Formula  Space group  Case  Functional  Remark  Result  measured
BaCaTi₂O₆  Fm3̄m, cubic  (111) plane strained biaxially by +1.5%  rigid-ion Morse (force field)  -  atomic volume 12.4 Å³/atom  -
AuGaAsCl  I2₁2₁2₁, orthorhombic  -  MACE-MPA-0 (machine-learned potential)  -  lowest Γ-point phonon frequency excluding acoustic modes (imaginary reported as negative) 30.87 cm-1  -
NaScF₄  R3̄m, rhombohedral  -  DFT (PBEsol)  doubtful  hole conductivity effective mass (directional harmonic mean) 2.545 m_e  -
PdNiSi₂  P2₁/m, monoclinic  -  DFT (LDA)  -  average DOS within approximately ±0.2 eV of the Fermi level 0.347 states/eV per atom  -
Si₈CGe₇  C2, monoclinic  (001) plane strained biaxially by +0.75%  DFT (PBEsol)  -  atomic volume 19.8 Å³/atom  -
α-SnO  P4/nmm, tetragonal  -  PBEsol+D3  -  computed energy gap 0.00 eV  band gap = 0.7 eV (indirect, approximate)
Hg₂SeTe  Amm2, orthorhombic  -  DFT (PBE)  -  formation energy -0.02 eV atom⁻¹  -
LaAl₂ScO₆  P3m1, trigonal  -  HSEsol  -  computed energy gap 4.28 eV  -